Simulation summary

| Compound | Symmetry | Case | Functional | Substitution energy [eV] |
|---|---|---|---|---|
| ordered Ga0.5Al1.5BAs3 | P3m1 | C atom occupying an As lattice site (site 6 of 6), substituted fraction x = 1/18 | r2SCAN | 1.4 |